Calculations on As3IrSi [Pc] with DFT-r2SCAN yield a density of 8.01 g/cm³, an energy above competing phases of 124 meV/atom and a cohesive energy of 4.38 eV/atom.